Computed values

r2SCAN gives η-Cu2In in P6_3/mmc a states at the Fermi level per eV per atom of its element (Cu 3d) of 0.053, a states at the Fermi level per eV per atom of its element (In 5s) of 0.057 and a states at the Fermi level per eV per atom of its element (In 5p) of 0.27.
r2SCAN predicts that tetragonal Mg-Ag-Al compound MgAg5Al2 in I4/mmm has a states at the Fermi level per eV per atom of its element (Ag 4d) of 0.035 and a states at the Fermi level per eV per atom of its element (Al 3p) of 0.35.
r2SCAN predicts that cubic Co4AlSe8 (cobalt aluminum selenide) in F-43m has a states at the Fermi level per eV per atom of its element (Co 3d) of 1.08, a states at the Fermi level per eV per atom of its element (Al 3p) of 0.040 and a states at the Fermi level per eV per atom of its element (Se 4p) of 0.76.
r2SCAN predicts that CoRh5Ga6 in Immm has a states at the Fermi level per eV per atom of its element (Co 3d) of 0.40, a states at the Fermi level per eV per atom of its element (Rh 4d) of 0.45, a states at the Fermi level per eV per atom of its element (Ga 4s) of 0.051 and a states at the Fermi level per eV per atom of its element (Ga 4p) of 0.15.